DFT results

- monoclinic AlNbO4 (C2/m), Cl on O's site, site 4i at 0.14 0 0.03, in the growth that favours it most: r²SCAN with HSE06 band edges charge-state +1 formation energy (E_F at the VB maximum) -2.01 eV
- orthorhombic Au1 S3 Ta1 (Pnma), 197Au Mössbauer resonance: r2SCAN Mössbauer quadrupole splitting of gold -1.70 mm/s, principal EFG component V_zz at the Au site -15.7 ×10²¹ V/m², Au quadrupolar asymmetry parameter η_Q 0.37
- TaP (001)/CdZnTe2 (100) [zincblende (110)]: r²SCAN+rVV10 interface dipole Δ 0.20 eV
- SnAs4Te7 (P-3m1), electrons: HSE06+SOC thermoelectric power (TEP) at 900 K with doping of 1e+18 per cubic centimetre -3 uV/K, thermoelectric power (TEP) at 900 K with doping of 1e+19 per cubic centimetre -34 uV/K, thermoelectric power (TEP) at 900 K with doping of 1e+20 per cubic centimetre -170 uV/K
- monoclinic Mn1 Pu2 Rb2 Se6 (C2/m): r²SCAN+rVV10 occupied Pu 5f band centre relative to the VBM -1.43 eV, 4p orbital population per Se atom (occupied states) 4.6, occupied Se 4p band centre relative to the VBM -2.14 eV
- amorphous Sb36Ge8Te56: r²SCAN with HSE06's shift (remark: a learned potential made the glass; this method failed a lab check: Tauc gap, between like materials) computed E_Tauc 0.650 eV
- Rh2AuZn8 (C2/m), 197Au Mössbauer spectrum: r2SCAN Mössbauer quadrupole splitting of gold -1.08 mm/s, principal EFG component V_zz at the Au site -10.0 ×10²¹ V/m², Au quadrupolar asymmetry parameter η_Q 0.30
- rhombohedral Bi2 Cd1 O6 Pb1 (R3): r2SCAN Pb RMS displacement per axis at 298 K 0.084 Å, Bi RMS displacement per axis at 298 K 0.096 Å, Cd RMS displacement per axis at 298 K 0.096 Å, O RMS displacement per axis at 298 K 0.106 Å